Calculated properties

Task: estimate the r²SCAN result for the (1 0 1) face of Y3Ni4B4C3 (space group #139) (outermost layer half a layer of Y, subsurface Ni, B, C and Y).
Answer: WF 3.16 eV

Task: estimate the HSE06 result for Nd on the Sr site in SrIn2Se4 (space group #70) (site 8a: 0.12 0.12 0.12) (remark: further charges may be stable; 4f levels left out).
Answer: charge-state transition level (0/+1) referenced to the VBM 2.52 eV and charge-state transition level (0/+1) under the CBM 0.03 eV

Q: What does PBE0 give for a defect pair of Si on the Al site and Hf on the Al site in alpha-Al2O3 (remark: Hf_Al–Si_Al(-4) can rearrange into a lower defect; some electrons of Hf_Al–Si_Al(-4) may be the host's own; some electrons of Si_Al(-3) may be the host's own)?
A: The complex binding energy ((Hf_Al-Si_Al)′′′′ formed from Hf_Al′ + Si_Al′′′, isolated defects minus complex) is 2.19 eV.

Task: estimate the r²SCAN+rVV10 result for the (0001) face of Bi2GeS4 (space group #166) (outermost layer S, subsurface Bi).
Answer: specific surface energy 0.14 J/m2

Q: What does HSE06 give for Hf on Si's site next to P on Si's site in β-Si3N4 (space group P63/m) (remark: some electrons of Hf_Si–P_Si(-5) may be the host's own; Hf_Si–P_Si(-5) may not be converged; some electrons of Hf_Si(-2) may be the host's own; some electrons of P_Si(-3) may be the host's own)?
A: The complex binding energy (E_F at the CBM, isolated defects minus complex) is 0.64 eV.

Task: estimate the r²SCAN result for a defect pair of an interstitial H atom and a substitutional Al impurity in C (space group #227).
Answer: complex binding energy ((Al_C-H_i)^× formed from Al_C′ + H_i^•, isolated defects minus complex) 2.45 eV, complex binding energy ((Al_C-H_i)′ formed from Al_C′ + H_i^×, isolated defects minus complex) -0.28 eV and complex binding energy ((Al_C-H_i)′′ formed from Al_C′ + H_i′, isolated defects minus complex) -1.23 eV

Q: What does r²SCAN give for a random solid solution of Zr0.233Y0.767Si (space group #63)?
A: The ΔH_mix is 38.1 meV atom⁻¹, the interaction parameter of mixing Ω_mix is 0.426 eV per shared site, the D_calc is 4.72 g/cm^3 and the deviation from Vegard's law, (V − V_Vegard)/V_Vegard is -0.3 %.

Task: estimate the r²SCAN+rVV10 result for NbBS (space group R-3m).
Answer: relaxation strain of the exfoliated layer 0.0 %, bulk layer spacing d 9.53 Å and distance of closest approach between atoms of different layers 3.60 Å

Q: What does r²SCAN give for the (0 0 1) face of CaCrNiAs2 (space group #119) (outermost layer half a layer of Ca, subsurface As)?
A: The isotropic surface stress f (tensile positive) is 0.1 N/m.

Task: estimate the r²SCAN result for interstitial Ta diffusion in AlAs (2+ charge state, unpaired electrons: 3) (remark: If the spin changes on the way, to 1 unpaired electrons, the barrier in r2SCAN could be as low as 2.27 eV; If the spin changes on the way, to 1 unpaired electrons, the barrier in HSE06 could be as low as 2.34 eV).
Answer: activation energy for 3D migration 2.45 eV

Q: What does r²SCAN with HSE06 band edges give for N on O's site in Ca3SbBO3 (space group P63/mmc) (remark: further charges may be stable)?
A: The charge-state transition level (−1/0) referenced to the VBM is 0.58 eV and the charge-state transition level (−1/0) under the CBM is 2.31 eV.

Task: estimate the r²SCAN+rVV10 result for the (10-11) face of La5Sb3Br (space group #193) (outermost layer half a layer of Br, subsurface La).
Answer: specific surface energy 0.98 J/m2